Computed values

Q: What does r2SCAN give for tetragonal Pt$_2$LaP$_2$ (space group P4/nmm)?
A: The mean Bader basin volume V$_{Bader}$ of La is 19.8 Å³, the mean Bader basin volume V$_{Bader}$ of Pt is 19.6 Å³ and the mean Bader basin volume V$_{Bader}$ of P is 15.6 Å³.